According to DFT (PBEsol), the Pt solute atom at the (100) surface of Cu in Fm-3m (surface: vicinal (9 -1 1), unreconstructed, step direction: [011], terrace width: 11.4 Å, line density: 1 Pt per 7.6 Å of step, site: terrace center, top layer, substituting Cu) has a perpendicular distance d⊥ above the bulk-terminated terrace of 0.04 Å and a d_min(Pt-Cu) of 2.55 Å.